According to PET-MAD-S 1.6 (machine-learned potential), BeZn4Te5 [I-4m2, #119] (remark: without LO-TO splitting) has a highest phonon wavenumber at q = 0 (without LO–TO splitting) of 441 cm⁻¹.